DFT results

ωB97M-V//ωB97X-D3(BJ) predicts that the gas-phase dissociative ionization e⁻ + nacnac → CH3NC(CH3)CHC(CH3)NCH2 + H⁺ + 2 e⁻ (parent molecule: the neutral radical of the N,N'-dimethyl-2,4-pentanediiminato ligand) (remark: not checked against measurements) has a thermochemical threshold at 0 K of 15.51 eV.
HISS gives F on O's site in amorphous InGaZnO4 of low density (5.53 g/cm³) (at an O site originally bonded to Ga at 1.90 Å, Zn at 2.02 Å, In at 2.11 Å, Zn at 2.12 Å) (remark: a learned potential made the glass; not checked against measurements; one site in one model; the ion has left its site, so it's more like an interstitial near a neutral vacancy; includes a lasting rearrangement of the glass) a transition level ε(-/+) measured down from the CBM of -0.11 eV.